DFT results

| Formula | Theory | Remark | Result |
|---|---|---|---|
| InSb(100) grown on PbTe(100) | r2SCAN+rVV10 | - | ideal work of separation 0.680 J/m^2; shortest film–substrate distance 3.15 Å; potential step due to the interface dipole 0.115 eV |
| SrS(100) grown on Te(10-10) | r2SCAN+rVV10 | - | ideal work of separation 0.337 J/m^2; shortest film–substrate distance 3.26 Å; potential step due to the interface dipole -0.491 eV |
| PbSe(110) grown on YScO3(100) | r2SCAN+rVV10 | - | ideal work of separation 0.730 J/m^2; shortest film–substrate distance 2.33 Å; potential step due to the interface dipole 0.299 eV |
| Ta(110) grown on Pd5B2(100) | r2SCAN+rVV10 | - | ideal work of separation 4.44 J/m^2; shortest film–substrate distance 2.36 Å; work function of Ta minus that of Pd5B2 0.142 eV |
| Fm-3m TiN(100) on Pm-3m ScAl3(111), fit 3 | r2SCAN+rVV10 | - | ideal work of separation 1.57 J/m^2; shortest film–substrate distance 2.11 Å; work function of TiN minus that of ScAl3 -1.53 eV |
| AlN(10-10) grown on MnPS3(001) | r2SCAN+rVV10 | - | ideal work of separation 0.459 J/m^2; shortest film–substrate distance 2.98 Å; potential step due to the interface dipole 0.205 eV |
| CaTiO3(100) grown on Si2N2O(110) | r2SCAN+rVV10 | - | ideal work of separation 1.56 J/m^2; shortest film–substrate distance 1.67 Å; potential step due to the interface dipole -1.12 eV |
| P-3m1 La2O3(0001) on P-3m1 Ac2O3(0001), fit 2 | r2SCAN+rVV10 | - | ideal work of separation 2.12 J/m^2; shortest film–substrate distance 2.39 Å; potential step due to the interface dipole 0.000234 eV |
| TiAl(110) grown on ZnSb2O6(101), coincidence cell 2 | r2SCAN+rVV10 | this method failed a lab check: work of separation | ideal work of separation 3.34 J/m^2 |
| Ir(111) grown on monoclinic MoO2(010) | r2SCAN+rVV10 | - | ideal work of separation 2.46 J/m^2; shortest film–substrate distance 2.00 Å; work function of Ir minus that of MoO2 -0.573 eV |
| BaMgF4(010) grown on PbTe(110) | r2SCAN+rVV10 | - | ideal work of separation 0.342 J/m^2; shortest film–substrate distance 2.80 Å; potential step due to the interface dipole 0.402 eV |
| SrNb4O6(001) grown on MnPt(001) | r2SCAN+rVV10 | - | ideal work of separation 1.87 J/m^2; shortest film–substrate distance 2.14 Å; work function of SrNb4O6 minus that of MnPt -1.71 eV |
| rhombohedral Al2O3(0001) grown on RbO(011) | r2SCAN+rVV10 | - | ideal work of separation 1.33 J/m^2; shortest film–substrate distance 1.78 Å; potential step due to the interface dipole 2.31 eV |
| Li(100) grown on ZrC(100) | r2SCAN+rVV10 | - | ideal work of separation 1.61 J/m^2; shortest film–substrate distance 2.06 Å; work function of Li minus that of ZrC -1.08 eV |
| MoSe2(0001) grown on Bi2OS2(001) | r2SCAN+rVV10 | - | ideal work of separation 0.366 J/m^2; shortest film–substrate distance 3.68 Å; potential step due to the interface dipole 0.0252 eV |
| Ag(111) grown on MgTe(10-10) | r2SCAN+rVV10 | this method failed a lab check: work of separation | ideal work of separation 0.832 J/m^2 |
| MoP(10-10) grown on In2O3(100) | r2SCAN+rVV10 | this method failed a lab check: work of separation | ideal work of separation 1.35 J/m^2 |
| SnSe2(0001) grown on PbTi3O7(001) | r2SCAN+rVV10 | - | ideal work of separation 0.432 J/m^2; shortest film–substrate distance 2.88 Å; potential step due to the interface dipole -0.777 eV |
| Li2S(110) grown on ZnSe(110) | r2SCAN+rVV10 | - | ideal work of separation 1.11 J/m^2; shortest film–substrate distance 2.38 Å; potential step due to the interface dipole -1.29 eV |
| PdSi(101) grown on NaI(110), coincidence cell 2 | r2SCAN+rVV10 | this method failed a lab check: work of separation | ideal work of separation 0.485 J/m^2 |
| SrHfO3(001) grown on Ga2AsP(100) [zincblende (110)] | r2SCAN+rVV10 | - | ideal work of separation 1.29 J/m^2; shortest film–substrate distance 1.92 Å; potential step due to the interface dipole -1.22 eV |
| Au(111) grown on GaSb(110), coincidence cell 3 | r2SCAN+rVV10 | this method failed a lab check: work of separation | ideal work of separation 1.29 J/m^2 |
| Im-3m W(110) on P4/mmm MnIr(112) | r2SCAN+rVV10 | - | ideal work of separation 4.77 J/m^2; shortest film–substrate distance 2.45 Å; work function of W minus that of MnIr 0.754 eV |
| hexagonal BN(0001) grown on Y6WO12(10-11) | r2SCAN+rVV10 | - | ideal work of separation 0.761 J/m^2; shortest film–substrate distance 1.52 Å; potential step due to the interface dipole 0.849 eV |